Computed values

With transition-state theory on r2SCAN+rVV10, we obtain for a single adatom of In at a step of type A (square microfacet) on Cu(111) (remark: this method missed its lab check on barriers; only a scale, as the barrier is under 3 kT) a terrace site-to-site jump frequency per path at 25 °C of 2.3e+11 s⁻¹, a terrace site-to-site jump frequency per path at 100 °C of 3e+11 s⁻¹, a terrace site-to-site jump frequency per path at 250 °C of 4.1e+11 s⁻¹ and a terrace site-to-site jump frequency per path at 400 °C of 4.8e+11 s⁻¹.
With transition-state theory on PBEsol, we obtain for a single adatom of In at a step of type A (square microfacet) on Pt(111) (remark: the same calculation in r2SCAN+rVV10 missed its lab check on barriers; only a scale, as the barrier is under 3 kT) a terrace site-to-site jump frequency per path at 250 °C of 1.4e+11 s⁻¹ and a terrace site-to-site jump frequency per path at 400 °C of 2.3e+11 s⁻¹.
With transition-state theory on RPBE with r2SCAN+rVV10's prefactor, we obtain for a single Pd adatom at an A step (with a square microfacet) of Ag(111) (remark: the same calculation in r2SCAN+rVV10 missed its lab check on barriers; only a scale, as the barrier is under 3 kT) a terrace site-to-site jump frequency per path at 25 °C of 2.6e+11 s⁻¹, a terrace site-to-site jump frequency per path at 100 °C of 3.9e+11 s⁻¹, a terrace site-to-site jump frequency per path at 250 °C of 6.2e+11 s⁻¹ and a terrace site-to-site jump frequency per path at 400 °C of 8e+11 s⁻¹.
With transition-state theory on r2SCAN+rVV10, we obtain for an isolated Al adatom at a close-packed step edge of Ir(100) (remark: this method missed its lab check on barriers) a terrace site-to-site jump frequency per path at 25 °C of 1.7e-07 s⁻¹, a terrace site-to-site jump frequency per path at 100 °C of 0.0015 s⁻¹, a terrace site-to-site jump frequency per path at 250 °C of 48 s⁻¹ and a terrace site-to-site jump frequency per path at 400 °C of 15000 s⁻¹.
Calculations on a lone W adatom on stepped Mg(0001) at the B step (triangular microfacet) with transition-state theory on RPBE with r2SCAN+rVV10's prefactor (remark: the same calculation in r2SCAN+rVV10 missed its lab check on barriers; the adatom is metastable, as it's lower once it enters or rearranges the surface; functionals disagree on its spin; only a scale, as the barrier is under 3 kT) yield a terrace site-to-site jump frequency per path at 25 °C of 5.8e+10 s⁻¹, a terrace site-to-site jump frequency per path at 100 °C of 1.1e+11 s⁻¹, a terrace site-to-site jump frequency per path at 250 °C of 2.1e+11 s⁻¹ and a terrace site-to-site jump frequency per path at 400 °C of 3.1e+11 s⁻¹.
With transition-state theory on r2SCAN+rVV10 with PBEsol's prefactor, we obtain for a single Bi adatom at a close-packed step of Ta(110) (remark: this method missed its lab check on barriers; the program warned about an electronic state; the slab's magnetism may be an artefact) a terrace site-to-site jump frequency per path at 25 °C of 1.2e+07 s⁻¹, a terrace site-to-site jump frequency per path at 100 °C of 1.2e+08 s⁻¹, a terrace site-to-site jump frequency per path at 250 °C of 1.7e+09 s⁻¹ and a terrace site-to-site jump frequency per path at 400 °C of 7.2e+09 s⁻¹.
With transition-state theory on r2SCAN+rVV10 with PBEsol's prefactor, we obtain for a lone Sb adatom on stepped Ti(0001) at the B step (triangular microfacet) (remark: this method missed its lab check on barriers; only a scale, as the barrier is under 3 kT) a terrace site-to-site jump frequency per path at 250 °C of 1.6e+11 s⁻¹ and a terrace site-to-site jump frequency per path at 400 °C of 2.7e+11 s⁻¹.
Calculations on a lone Ir adatom on stepped Zr(0001) at the B step (triangular microfacet) with transition-state theory on r2SCAN+rVV10 with PBEsol's prefactor (remark: this method missed its lab check on barriers; the slab's magnetism may be an artefact) yield a terrace site-to-site jump frequency per path at 25 °C of 1.9e+06 s⁻¹, a terrace site-to-site jump frequency per path at 100 °C of 3.4e+07 s⁻¹, a terrace site-to-site jump frequency per path at 250 °C of 8.7e+08 s⁻¹ and a terrace site-to-site jump frequency per path at 400 °C of 5.3e+09 s⁻¹.